First-principles data

rhombohedral KSbTe2 [R3m] by GGA-PBEsol (remark: doubtful) => average high-frequency dielectric constant 13.71, directionally averaged long-wavelength refractive index 3.703
cesium silver bismuth bromide double perovskite, +2.4% (001) biaxial strain, out-of-plane dimension fixed by GGA-PBEsol => average high-frequency dielectric constant 5.211, directionally averaged long-wavelength refractive index 2.283, birefringence (n_e − n_o) 0.049
orthorhombic Ag2BaHfSe4 [I222] by GGA-PBEsol (remark: doubtful) => average high-frequency dielectric constant 8.334, directionally averaged long-wavelength refractive index 2.887
higher manganese silicide Mn4Si7, uniaxial strain ∥ [001]: -1.6% by GGA-PBEsol (remark: doubtful) => average high-frequency dielectric constant 25.82, directionally averaged long-wavelength refractive index 5.081
Al5As4Bi [I-4] by HLE16 => average high-frequency dielectric constant 8.956, directionally averaged long-wavelength refractive index 2.993
vacancy-ordered double perovskite cesium hexabromostannate by GGA-PBEsol (remark: doubtful) => average high-frequency dielectric constant 3.643, directionally averaged long-wavelength refractive index 1.909
orthorhombic O3PbZn2 [Immm] by HLE16 => average high-frequency dielectric constant 5.124, directionally averaged long-wavelength refractive index 2.264
cubic GeHf5N8 [F-43m] by GGA-PBEsol (remark: doubtful) => average high-frequency dielectric constant 9.597, directionally averaged long-wavelength refractive index 3.098